Calculated properties

| compound | space group | functional | remark | highest-frequency Γ mode without LO–TO splitting [1/cm] |
|---|---|---|---|---|
| copper mercury oxide (Cu2HgO3) | R-3m | r²SCAN | without LO-TO splitting | 559 |